DFT results

## Ta₁₀Ge₇ (10-10) surface (space group P-31m), 13.4 Å film
DFT-HSE06 results
remark: doubtful: it includes the strain energy of another functional's geometry
E_surf: 2.01 J m-2

## ScAgGa (space group Immm), (100) surface, 6.7 Å film
DFT-r2SCAN results
E_surf: 1.46 J m-2

## Fe₆MnGe₆ (10-11) surface (space group P6/mmm), 11.3 Å film
MACE-MPA-0 (machine-learned potential) results
E_surf: 1.27 J m-2

## Al₂Ga₃NP₄ (010) surface (space group Cm), 7.5 Å film
DFT-HSE06 results
E_surf: 0.81 J m-2